DFT results

RPBE gives RuSi in Pm-3m (in biaxial tension in (111), equal strains in the plane, free along its normal) (remark: not checked against measurements; in r2SCAN an instability sets in before the peak) a biaxial σ_ideal (true stress, first peak) of 32.4 GPa and a biaxial engineering strain ε_peak corresponding to the peak stress of 20 %.

RPBE predicts that WC in P-6m2 (WC-type, equibiaxial tensile strain in the (10-10) plane, relaxed along the plane normal) (remark: not checked against measurements; in r2SCAN an instability sets in before the peak) has a biaxial σ_ideal (true stress, first peak) of 63.2 GPa and a biaxial engineering strain ε_peak corresponding to the peak stress of 16 %.